First-principles data

1. CuIn3As2Te2 (P-4m2), Mn substituting for Cu, 1 in 4: PBEsol (remark: doubtful) substitution energy 0.6 eV
2. Cu2HgSnTe4 (I-42m), Mn substituting for Cu, 1 in 8: OFR2 (remark: doubtful: it includes the strain energy of another functional's geometry) substitution energy 0.0 eV
3. Ga4Al2P3Sb3 (Pm), B substituting for Ga (next to 1 P and 3 Sb), 1 in 8: PET-MAD-S 1.6 (machine-learned potential) substitution energy 1.2 eV
4. Ag3NO3Se (R3c), P dopant on a N site (P_N), 1 in 4: PET-OMat-S (machine-learned potential) substitution energy -1.4 eV